First-principles data

Q: What does r2SCAN ΔSCF on r2SCAN+rVV10 geometries give for a W atom (bonded to 6 F, and to O of the surface) of intact adsorbed WF6 on amorphous HfO2 with 6.7 F atoms/nm² (adsorbed at a surface density of 0.84 × 10¹⁴ per cm²) (remark: not checked against measurements; one small patch, and a learned potential made the glass; the surface is metastable, as it has a lower form; a bond of the surface opens; less sure for a transition metal in a compound)?
A: The W 4f7/2 binding-energy shift excluding final-state relaxation, relative to W coordinated to 6 F in gaseous WF6 is -1.10 eV.